DFT results

With PBEsol, we obtain for RaMgSbH [P3m1] a single-crystal elastic constant C13 of 20.35 GPa, a single-crystal elastic constant C33 of 37.72 GPa, a single-crystal elastic constant C44 of 28.80 GPa, a νH of 0.220, a polycrystalline longitudinal elastic wave velocity vl of 3.377 km s⁻¹ and a S-wave velocity of the polycrystalline material of 2.023 km s⁻¹.
With HSE06, we obtain for Ca4PAsI2 [P2/m] an E_f of -1.57 eV/atom.